AlAgSeS (space group Cc) was studied in HSEsol, where its total magnetic moment per atom equals 0.00 μB per atom.

Within r²SCANh, arsenopyrite (iron arsenic sulfide) is found to have a total magnetic moment per atom of 0.00 μB per atom.

Within PBE0, CaBa₂O₃ (space group P3̄m1) is found to have a total magnetic moment per atom of 0.00 μB per atom.

Be₂Si₂As₃P (space group C2) was studied in r²SCAN+rVV10, where its total magnetic moment per atom equals 0.00 μB per atom.

Zr₈C₅ (space group R3̄m) was studied in r²SCAN, where its total magnetic moment per atom equals 0.00 μB per atom.

Within r²SCANh, TiCuNaS₃ (space group Pnma) is found to have a total magnetic moment per atom of 0.00 μB per atom.

Within vdW-DF3-opt2, Nb₅Se₂ (space group I4/mmm) is found to have a total magnetic moment per atom of 0.00 μB per atom.

Within GGA-PBEsol, La5InSe4 (space group I4/m) is found to have a total magnetic moment per atom of 0.00 μB per atom.

Within GGA-PBEsol, W₃Ti (space group Fm3̄m) is found to have a total magnetic moment per atom of 0.00 μB per atom.

Within HSE, Al₂SrSiO₃N₂ (space group P2₁2₁2₁) is found to have a total magnetic moment per atom of 0.00 μB per atom.

In₃CuSc₅ (space group P6₃/mcm) was studied in r²SCAN+rVV10, where its total magnetic moment per atom equals 0.00 μB per atom.

Sn₃CuCa (space group I4mm) was studied in r²SCAN, where its total magnetic moment per atom equals 0.00 μB per atom.

LuCrO4 (space group I41/a) was studied in r²SCAN+U, where its total magnetic moment per atom equals 0.00 μB per atom.

HgAg₂Ca₂ (space group P4/mbm) was studied in r²SCAN+rVV10, where its total magnetic moment per atom equals 0.00 μB per atom.

Pt₇Co₅ (space group Cm) was studied in r²SCAN, where its total magnetic moment per atom equals 1.05 μB per atom.

Within r²SCAN, Rh₂LaB₂N (space group I4/mmm) is found to have a total magnetic moment per atom of 0.00 μB per atom.